Computed values

Task: estimate the r2SCAN+rVV10 result for a neutral Ge atom on C's site in clean diamond(001)-2×1 (1.01 nm² slab cell) (remark: this method missed its lab check).
Answer: segregation energy from the ninth to the fourth atomic layer (between the dimer rows), negative if favourable -1.81 eV, segregation energy to the 4th atomic layer from the 9th, under a dimer row (negative = energetically favored) 1.29 eV and E_seg(9→6), negative = favourable -0.08 eV